Computed values

Task: estimate the r²SCAN result for BaSrCa2O2Te2 in P3m1.
Answer: minimum optical phonon frequency ω_min at the Γ point (imaginary modes negative) 47.78 cm^-1